Computed values

Compound & Symmetry & System & Theory & Remark & Defect formation energy [eV] \\
\hline
CuPtZr4 & P4/mmm & neutral Zr vacancy (V_Zr) (14-fold site), 24 atoms per supercell, pure elements as reference & r²SCAN & - & 3.17 \\
SnAl2Te & I-42d & neutral Al-on-Te antisite (Al_Te), 32 atoms per supercell, pure elements as reference & PET-OMat-S+D3(BJ) (machine-learned potential) & - & 2.73 \\
Pt4HfScSi2 & Amm2 & neutral Hf vacancy (V_Hf), 32 atoms per supercell, pure elements as reference & HSE06 & doubtful: it includes the strain energy of another functional's geometry & 3.70 \\
Zn4Mg2S5Te & P3 & neutral Zn vacancy (V_Zn) (next to 3 S and 1 Te), 36 atoms per supercell, pure elements as reference & SevenNet-0 (machine-learned potential) & - & 2.23 \\